Simulation summary

PBEsol run on tetragonal Zr₅TaGe₄ (P4/m), In_{Ge}, 1 in 12 finished: ΔE_sub = 2.0 eV
PET-OMat-S (machine-learned potential) run on tetragonal Ti₂Ir₂Co₂ZnIn (P4̄m2), Ge_{In}, 1 in 4 finished: ΔE_sub = -0.8 eV
r2SCAN run on hexagonal Ni₃ZnSi₂ (P6/mmm), Al_{Ni}, 1 in 18 finished: ΔE_sub = 0.7 eV
r2SCAN+rVV10 run on rhombohedral Pd₂Sn₄Sb (R3̄m), Ag_{Pd}, 1 in 8 finished: ΔE_sub = 1.3 eV
PBEsol run on Ca6In2O (Fm-3m), C substituting for O, 1 in 4 finished: ΔE_sub = 6.6 eV
optB88-vdW run on kesterite Cu₂ZnGeS₄, Na_{Cu} (site 1 of 2), 1 in 10 (remark: doubtful: it includes the strain energy of another functional's geometry) finished: ΔE_sub = -1.2 eV
HSE06 run on α-SrSiO₃, Mn_{Si} (site 2 of 2), 1 in 6 finished: ΔE_sub = 5.2 eV
r2SCAN run on corundum-type In₂S₃, Cu_{In}, 1 in 12 finished: ΔE_sub = 2.8 eV
HSE06+D3(BJ) run on HfTe (P4/nmm), Mo substituting for Hf, 1 in 16 (remark: doubtful: it relaxed to a cell whose proportions differ from the given one's by over 8%) finished: ΔE_sub = 2.8 eV
PBEsol run on monoclinic CsAuZnTe₂ (C2/m), Cu_{Zn}, 1 in 6 finished: ΔE_sub = 1.1 eV
HSE06 run on cubic Pt₃In₇ (Im3̄m), Sn_{Pt}, 1 in 12 (remark: doubtful: it includes the strain energy of another functional's geometry) finished: ΔE_sub = 2.7 eV
HSE06 run on monoclinic Na₅PuO₆ (C2/m), P_{O} (site 1 of 2), 1 in 18 (remark: doubtful: it includes the strain energy of another functional's geometry) finished: ΔE_sub = 5.9 eV
optPBE-vdW run on tetragonal MgCd₅Te₆ (P4̄m2), I_{Te} (site 1 of 3), 1 in 12 (remark: doubtful: it includes the strain energy of another functional's geometry) finished: ΔE_sub = 0.5 eV
LDA run on L12 TiPt₃, Y_{Ti}, 1 in 8 (remark: doubtful: it includes the strain energy of another functional's geometry) finished: ΔE_sub = -0.7 eV
r2SCAN run on FeAl3Si2 (Pbcn), Mo substituting for Fe, 1 in 4 finished: ΔE_sub = 0.8 eV
PBEsol run on γ-Y₂Si₂O₇, Ge_{Si}, 1 in 8 finished: ΔE_sub = 3.6 eV
r2SCAN+rVV10 run on tetragonal La₈GeSe₇ (I4/mmm), S_{Se} (site 2 of 2), 1 in 14 finished: ΔE_sub = -0.4 eV
r2SCAN+D4 run on triclinic AuAs₂F₁₂ (P1̄), O_{F} (site 5 of 6), 1 in 24 (remark: doubtful: it includes the strain energy of another functional's geometry) finished: ΔE_sub = 1.7 eV
SG4 run on HgZnTe2 (P2), Cd substituting for Zn (site 2 of 2), 1 in 6 (remark: doubtful: it includes the strain energy of another functional's geometry) finished: ΔE_sub = 0.1 eV
vdW-DF run on wolframite-type MgWO₄, Si_{W}, 1 in 4 (remark: doubtful: it includes the strain energy of another functional's geometry) finished: ΔE_sub = 4.1 eV
r2SCAN+SOC run on rhombohedral Al₄Zr₂C₅ (R3̄m), Ru_{Zr}, 1 in 8 finished: ΔE_sub = 4.2 eV
PBEsol run on YAu3 (Pmmn), Cu substituting for Au (site 1 of 2), 1 in 24 finished: ΔE_sub = 0.7 eV
PBEsol run on cubic ScHfIrRh (F4̄3m), Ru_{Rh}, 1 in 8 finished: ΔE_sub = 0.4 eV
HSE06 run on monoclinic BaScCuSe₃ (P2₁/m), Br_{Se} (next to 1 Cu and 2 Sc), 1 in 12 finished: ΔE_sub = 0.9 eV